Computed values

r2SCAN+rVV10 gives Zr(NEtMe)4 adsorbed on hydroxylated bixbyite Y2O3(111), with 3.1 bridging OH per nm² (coverage 0.52 per nm², intact) a d_min(N_ads-Y_surf) of 2.64 Å, a d_min(Zr_ads-O_surf) of 2.18 Å, a largest change in Zr-N bond length on adsorption of 0.104 Å, a largest change in C-N bond length on adsorption of 0.023 Å and a largest change in C-C bond length on adsorption of 0.012 Å.